Simulation summary

1. CoPt₃O₆ in Cmmm: PBEsol+DMFT at 600 K share of one kind of magnetic ion in the states at the poorer edge of the gap by DMFT 0.00 %
2. NaDyTi2O6 in Pmn21: r2SCAN+DMFT at 600 K (remark: 4f levels left out) share of one kind of magnetic ion in the states at the poorer edge of the gap by DMFT 0.00 %
3. V₂WO₆ in P4₂/mnm: PBEsol+DMFT at 600 K share of one kind of magnetic ion in the states at the poorer edge of the gap by DMFT 61 %
4. HfTi2O6 in C2/m: r2SCAN+DMFT at 600 K share of one kind of magnetic ion in the states at the poorer edge of the gap by DMFT 0.00 %
5. Li₄Mo₃O₈ in C2: r2SCAN+DMFT at 600 K share of one kind of magnetic ion in the states at the poorer edge of the gap by DMFT 0.00 %
6. LiMo₂O₄ in Imma: r2SCAN+DMFT at 600 K share of one kind of magnetic ion in the states at the poorer edge of the gap by DMFT 0.00 %
7. sarcopside-type Ni3(PO4)2 in P21/c: PBEsol+DMFT at 600 K share of one kind of magnetic ion in the states at the poorer edge of the gap by DMFT 68 %
8. HfV₃O₉ in Cc: r2SCAN+DMFT at 600 K share of one kind of magnetic ion in the states at the poorer edge of the gap by DMFT 34 %
9. Ni₅O₈ in R3̄m: r2SCAN+DMFT at 600 K share of one kind of magnetic ion in the states at the poorer edge of the gap by DMFT 1 %
10. Ca₅Co₃Si₄O₁₆ in P1̄: PBEsol+DMFT at 600 K share of one kind of magnetic ion in the states at the poorer edge of the gap by DMFT 56 %, mean lasting moment of the Co atoms by DMFT 2.89 μB
11. NaGdTi₂O₆ in Pmn2₁: r2SCAN+DMFT at 600 K share of one kind of magnetic ion in the states at the poorer edge of the gap by DMFT 0.00 %
12. β-Ni₂P₂O₇: PBEsol+DMFT at 600 K share of one kind of magnetic ion in the states at the poorer edge of the gap by DMFT 82 %
13. cubic NiO: r2SCAN+DMFT at 600 K share of one kind of magnetic ion in the states at the poorer edge of the gap by DMFT 0.00 %